Simulation summary

* Sc3WRu4 in R-3m, (01-12) surface: DFT (r2SCAN) specific surface energy 2.52 J/m^2
* tetragonal Sr2CoSb2 (strontium cobalt antimonide) in No. 122, (110) slab: r²SCAN+rVV10 specific surface energy 0.79 J/m^2
* monoclinic Zn4TiMo3O12 (zinc titanium molybdenum oxide) in No. 8: DFT (r2SCAN) net spin moment 0.00 μB/atom
* cubic manganese gallium nitride (Mn3GaN) in No. 221: DFT (r2SCAN) E_form -0.41 eV/atom
* rhombohedral AuGeAsTe in No. 160: r²SCAN+rVV10 net spin moment 0.00 μB/atom
* rhombohedral Bi3S4 (bismuth sulfide) in No. 166: r²SCAN+D4 E_form -0.32 eV/atom
* orthorhombic Y2NiSi3 (yttrium nickel silicide) in No. 70: DFT-PBEsol bulk modulus B_0 113 GPa
* SrCaTeSe in R3m: the study of doping limits (r²SCAN+rVV10, against HSE06's band edges) E_F − E_V at the p-type doping limit -0.56 eV, upper limit of the Fermi level under n-type doping, measured down from the CBM -1.11 eV, larger of the n-type and p-type doping limits -0.56 eV